First-principles data

near-interface N dangling bond back-bonded to two Si for Si4O5N2 on Si(001), 4.6 Å into the amorphous Si4O5N2 from interface 2, total charge 0, reaction: N• + H2 → N-H + H; r²SCAN (remark: one path at one site in one model; not checked against measurements); reverse energy barrier 0.59 eV
AlClI* dissociation to AlI* + Cl* on the (110) face of the γ phase of TiAl, Al-terminated; r2SCAN+rVV10//rev-vdW-DF2 (remark: this method puts whole depositions too far uphill; the slab's lower magnetic state isn't used); surface reaction energy ΔE, each adsorbate in its own cell 0.29 eV
Si3Ge (P-4m2) with In on 2.08% of the Ge sites (2.5×10²⁰ cm⁻³), ordered alloy, periodic array of neutral dopants, at the undoped r2SCAN lattice, no spin-orbit coupling; LAK on r2SCAN geometries (remark: not checked against measurements); change in energy with doping of the lowest level arising from valence band edge splitting -0.204 eV; spectral weight carried by the lowest component of the split valence band maximum 20 %; ΔE on doping of the 2nd-lowest split VBM level 0.113 eV; spectral weight of the second-lowest VBM-derived level 76 %
gas-phase reaction [La(OMe)3]2 → 2 La(OMe)3; a collision-limit estimate on r2SCAN-D4//PBE0-D3(BJ) (remark: not checked against measurements); upper-bound log10 k(p→∞) at 200 °C, with k in s⁻¹ -2.2; upper-bound log10 k(p→∞) at 300 °C, with k in s⁻¹ 1.6; upper-bound log10 k(p→∞) at 400 °C, with k in s⁻¹ 4.2
breakup of the free negative ion ReCl⁻ into atomic rhenium and Cl⁻; ωB97M-V//ωB97X-D3(BJ) (remark: not checked against measurements; includes a large, rough spin-orbit shift); dissociation energy (T = 0 K) 1.34 eV
gaseous Si(iBu)Cl3, name: trichloro(isobutyl)silane; binary-encounter-Bethe (BEB) theory on Hartree-Fock orbitals with an ωB97M-V threshold (remark: not checked against measurements); electron-impact TICS at 100 eV 20.9 Å²; electron-impact TICS at 200 eV 16.4 Å²; electron-impact TICS at 500 eV 9.50 Å²; electron-impact TICS at 1000 eV 5.72 Å²
ferroelectric Pca2_1 Hf0.5Zr0.5O2(001) film sandwiched between Mo(110) electrodes under short-circuit conditions, 8 cation layers thick, ordered alloy, bcc Mo strained to match the film, abrupt interfaces, single domain, polarization relative to cubic fluorite, 1/2 extra O per outermost cation at the top interface, P pointing away from that interface; TASK on r2SCAN+rVV10 geometries (remark: not checked against measurements); n-type Schottky barrier shift at the top interface with respect to the stoichiometric case -0.21 eV
wurtzite Al0.83Sc0.17N with 8.33% Lu on the cation sublattice, zero stress, one Al36Sc8Lu4N48 SQS supercell, coherent switching path through the planar layered-hexagonal structure; LDA (remark: not checked against measurements); barrier height for polarization switching 99.3 meV per formula unit; energy difference between the reversed and initial states at fixed dopant positions 3.5 meV per formula unit; ferroelectric polarization Ps along c, half of the total reversal 2P_s 115.9 μC/cm2
scandium and tantalum co-doped ZrO2, antipolar orthorhombic phase (Pbca), at 12.5% and 12.5% of cation sites, respectively, stress-free, Zr24Sc4Ta4O64 SQS supercell, one configuration; LDA (remark: not checked against measurements); shortest axis of the pseudocubic unit cell 4.953 Å; intermediate-length cell edge in the pseudocubic setting 5.005 Å; longest pseudocubic lattice parameter 5.180 Å
AlH2⁻ + NH2 channel of dissociative attachment to AlH2(NH2) in the gas phase; ωB97M-V//ωB97X-D3(BJ) (remark: not checked against measurements); thermochemical threshold at 0 K 3.62 eV
Hf(GeH3)Cl2⁺ + Cl + 2e⁻ channel in electron ionization of gaseous Hf(GeH3)Cl3; PBE0-D3(BJ)//ωB97X-D3(BJ) (remark: not checked against measurements); thermochemical threshold at 0 K 12.69 eV
the gas-phase dissociation WCp(CO)2(NO) → WCp(CO)2 + NO; ωB97M-V//ωB97X-D3(BJ) (remark: not checked against measurements; far from the other functionals; a ground state's spin is unsure); BDE(0 K) 3.75 eV
clean Ru(0001) surface, S atom (bonded to H and C, and to 2 Ru of the surface) of intact adsorbed PhSH, surface coverage 0.99 nm⁻²; r2SCAN on r2SCAN+rVV10 geometries (remark: at best metastable, as a reacted form is lower); ground-state Bader charge of S -0.02 e; Bader charge of S with the core hole (hole charge included) -0.21 e; adsorbate's uptake of Bader electrons in response to core ionisation (overstates the charge transfer) 0.87
freestanding (001)-oriented ZrO2 thin film 8 cation layers thick, cut from the ferroelectric orthorhombic Pca2_1 phase, c as the polar axis, unpassivated, surface polarity assigned as cleaved; r2SCAN+rVV10 (remark: not checked against measurements; the film left that phase as it relaxed, and what it became depends on the search); ECN of cation layer 7 from the P+ surface 5.8; ECN of cation layer 8 from the P+ surface 4.7
O vacancy near the (11-20)-oriented 4H-SiC/SiO2 interface, 4.0 Å into the amorphous SiO2 from interface 2, at a site bonded to 2 Si, Fermi level at the VBM of 4H-SiC, against O2 molecules; r²SCAN (remark: one site in one model; not converged with the cell's size; not checked against measurements); defect formation energy in charge state +2 5.26 eV; defect formation energy in charge state +1 5.86 eV
amorphous InGaZnO4, Ga atom (bonded to 5 O; to 4 O without the defect; 3.13 Å from the defect) at interstitial H (charge +1; as a hydroxyl; nearest metals Ga at 2.4 Å, Ga at 2.5 Å, Zn at 2.7 Å, Ga at 3.0 Å and Ga at 3.1 Å); HSE06 on r2SCAN geometries (remark: such values missed their lab check; a learned potential made the glass); C_Q (e²qQ/h) of ⁷¹Ga 8.9 MHz
wurtzite Ga0.75Sc0.25N with Y on 2.08% of the cation sites, stress-free, one quasi-random Ga35Sc12YN48 cell, lowest unconstrained path found for polarization reversal in 48 formula units; r2SCAN+rVV10 (remark: not checked against measurements); barrier height for polarization switching 93.0 meV per formula unit
the reaction CH3C(C)CH* → CH3CC* + CH* on Si-terminated Mo5Si3(110); optB88-vdW//rev-vdW-DF2 (remark: not checked against measurements); surface reaction energy ΔE, each adsorbate in its own cell -0.05 eV
free-standing hexagonal BN monolayer with one N atom replaced by Y; r2SCAN+rVV10 (remark: the electrons may not be bound; the same atoms are lower as another defect; such values missed their lab check); E(0/-) - E_VBM 4.07 eV; ε(0/-1) vs. vacuum -1.97 eV
alpha-quartz silica, defect pair of a magnesium atom occupying a silicon lattice site and a nitrogen atom occupying an oxygen lattice site, charge +1, spin 1, about C1 symmetry, nucleus: Si with 4 O at 1.59 to 1.83 Å, 2.92 Å from the atom with the most spin; DD-PBE0 on HSE06 geometries (remark: the isotropic part lacks core polarization); A_iso(²⁹Si) -12.1 MHz; ²⁹Si dipolar hyperfine coupling T (A∥ = a_iso + 2T) -1.74 MHz
clean Si0.5Ge0.5(001)-(2×1) strained to Si (−2.0%), reaction AsH3(g) → AsH2* + H* (dissociative adsorption) at the two atoms of one dimer (bare Ge and bare Ge), surface cell area 2.36 nm²; RPBE//r2SCAN+rVV10 (remark: not checked against measurements; one random arrangement of the alloy); E_ads before reaction (negative = bound) -0.22 eV; reaction energy ΔE, separated reactants → product -0.97 eV
gas-phase reaction Hf(CH3O)3Cp + HOSiH2OSiH2OH → Hf(OSiH2OSiH2OH)(CH3O)2Cp + CH3OH, second reactant: a molecular model of a pair of neighbouring silanols; surface modeled: silica; transition-state theory with Eckart tunneling on ωB97M-V//ωB97X-D3(BJ) (remark: not checked against measurements; a proton relay through the neighboring OH wasn't searched, and can be far lower; overstated, as the saddle lies below the reactants); log10 of the bimolecular rate constant in cm³/(molecule·s) at 100 °C (high-pressure limit) -10.8; log10 of the bimolecular rate constant in cm³/(molecule·s) at 200 °C (high-pressure limit) -12.3; log10 of the bimolecular rate constant in cm³/(molecule·s) at 300 °C (high-pressure limit) -13.3; log10 of the bimolecular rate constant in cm³/(molecule·s) at 400 °C (high-pressure limit) -14.0
C54 TiSi2(001) with one adsorbed Al atom per cell, 157 Å² surface cell, with a the shortest axis and c the longest; r2SCAN + Boltzmann transport (remark: this method missed its lab check on pure metals; the bare face reconstructs in this cell); diffusivity of surface scattering, 1 - p (0 if perfectly specular) 0.482; current-direction-averaged slope of film resistivity versus inverse thickness per surface, thick-film limit 7.92 μΩ cm nm; excess resistivity × film thickness per surface, thick-film limit, for current flow along [100] 8.49 μΩ cm nm; excess resistivity × film thickness per surface, thick-film limit, for current flow along [010] 7.34 μΩ cm nm; diffuse scattering cross-section per defect, σ_diff 34.5 Å²; defect-induced increase in the resistivity-thickness product, scaled to a defect density of 1 nm⁻² 5.66 μΩ cm nm
β-gallium oxide, V_{Ga}-mediated Mg_{Ga} diffusion, path: the lowest for long-range travel along one line, charge -4; r²SCAN (remark: the pair may not be bound; a rival form or path lies close; not checked against measurements); migration volume (positive if pressure raises the barrier) -3.1 Å³; slope of migration energy vs. tensile biaxial strain in the (001) plane 44 meV/%; slope of the hopping barrier versus tensile strain for uniaxial loading along [100] 96 meV/%